Computed values

* monoclinic SnSi6C (Cm): PET-OMat-S (machine-learned potential) lowest optical phonon at the zone centre (negative if imaginary) 77.20 cm⁻¹
* SrCaMo2O8 (I-4m2), W substituting for Mo (site 1 of 2), 1 in 8: RS-DDH computed widest gap near the Fermi level 6.944 eV, computed gap between filled and empty levels 6.944 eV
* monoclinic La6PAs5(010) slab (C2/m), 6.5 Å thick: r2SCAN density of states within about 0.2 eV of the Fermi level 0.494 states/eV per atom
* tetragonal Rh4CoGa5(110) slab (P4/mmm), 8.4 Å thick: r2SCAN (remark: doubtful) surface energy 1.45 J/m²
* rhombohedral BaCu (R-3m), neutral vacant Ba site, 28 atoms per supercell: r2SCAN (remark: doubtful: the average over energy may be far from the value at the Fermi level itself, and can even change the other way) density of states within about 0.4 eV of the Fermi level 0.751 states/eV per atom
* orthorhombic TiCuAl (Amm2), neutral Cu-on-Ti antisite (next to 5 Al, 7 Cu and 4 Ti), 36 atoms per supercell: PBEsol density of states within about 0.4 eV of the Fermi level 0.816 states/eV per atom, spin polarisation near the Fermi level -3.13 %, net spin moment of the cell 6.755 μB, largest spin moment on one atom 0.818 μB
* AsSeCl (C2/m), sheet, 1 layer: PET-OMat-S+D3(BJ) (machine-learned potential) cleavage energy 0.27 J/m²
* La3IrNi2Zn3, (10-10) film, around 12 Å in thickness, indices relative to the ordered structure's axes: HSE12 computed band gap 0.00 eV
* Hg2Zn3S4Se (I-4m2): PET-OMat-S (machine-learned potential) shear modulus (Hill average) 25.07 GPa, Young's modulus (Hill average) 65.71 GPa, elastic constant C11 97.57 GPa, elastic constant C12 26.71 GPa, elastic constant C13 48.09 GPa, elastic constant C33 79.77 GPa
* cubic Ba2ZnReO6 (Fm-3m): r2SCAN largest spin moment on one atom 0.560 μB
* monoclinic AsS2 (P2_1), substitutional Ga impurity at the S site (site 3 of 8), site fraction 1/16: r2SCAN+rVV10 substitution energy 0.75 eV
* rhombohedral Ni2AuSn4(10-11) slab (R-3m), 3.6 Å thick: r2SCAN+rVV10 (remark: doubtful) density of states within about 0.2 eV of the Fermi level 0.751 states/eV per atom
* trigonal HfTiBr6 (P-31m), neutral Hf self-interstitial, relative to the pure elements, supercell of 24 atoms: r2SCAN+D3(BJ) (remark: doubtful: the reference from which the result counts may be unsound) defect formation energy 1.53 eV
* diamond-cubic germanium, Li substitutional, doped with 1.85% lithium: r2SCAN computed gap between filled and empty levels 0.000 eV
* hexagonal La6InSn2 (P-62m): PET-OMat-S (machine-learned potential) energy of formation -0.53 eV per atom
* Hf4C3N (P4/mmm), (110) surface, 11.4 Å film: PBEsol surface energy 1.83 J/m²
* CsLiI2 (Immm), (001) surface, 8.6 Å film: MGGAC ionization potential 6.21 eV
* orthorhombic Ta2Nb10Sn3As (Pmmm), substitutional Mg impurity at the Sn site (next to 10 Nb and 2 Ta), site fraction 1/6: r2SCAN+SOC substitution energy 1.93 eV
* monoclinic NbCrTe5 (P2_1/m): MS-B86bl (remark: doubtful: it includes the strain energy of another functional's geometry) energy of formation -0.34 eV per atom
* Nb2Ir2In (P4/mbm), Sn substituting for In, 1 in 6: r2SCAN+D3(BJ) substitution energy 0.18 eV
* monoclinic Ta2Nb2As5P3 (Cm), neutral vacant P site (next to 3 As, 3 Nb and 2 Ta), relative to the pure elements, supercell of 36 atoms: r2SCAN+SOC (remark: doubtful: it includes the strain energy of another functional's geometry) defect formation energy 2.74 eV
* monoclinic Y5ZrSb6 (C2/m), neutral vacant Y site (site 1 of 3), relative to the pure elements, supercell of 36 atoms: PBEsol (remark: doubtful) defect formation energy 3.89 eV
* monoclinic Cd3Zn3S4Te2 (Cm), neutral vacant Te site (next to 1 Cd and 3 Zn), relative to the pure elements, supercell of 36 atoms: LDA (remark: doubtful: it includes the strain energy of another functional's geometry) defect formation energy 2.44 eV
* monoclinic Hf2Zr2VN5 (C2/m): HISS net moment 0.19 μB per atom